First-principles data

Crystal	Symmetry	Functional	Near-Fermi-level density of states (DOS, window half-width ≈ 0.2 eV) [states/eV per atom]
Sn2SSe2Te	P3m1	PBE+D3(BJ)	0.221